Calculated properties

sodium cerium tantalum oxide (NaCe₂TaO₆) in P2₁/c, monoclinic / r2SCAN+U / electron density of states mass 2.9 m_e / effective density of conduction states at 300 K 1.2e+20 per cm³ / distance to the next conduction band of its spin 0.10 eV / distance to the conduction bottom of the other spin 0.37 eV / hole density of states mass 24 m_e / effective density of valence states at 300 K 3e+21 per cm³
Sr2Pd6AlAs in R-3m / r²SCAN / nearest neighbours (Pd–As) 2.42 Å / nearest neighbours (Pd–Al) 2.46 Å / nearest neighbours (Sr–Pd) 3.21 Å